DFT results

compound  symmetry  theory  heat of formation [eV/atom]
ZrKF₅  No. 71  SevenNet-l3i5+D3(BJ) (machine-learned potential)  -3.53
PdCo₅V₄  No. 8  PET-OMat-S (machine-learned potential)  -0.10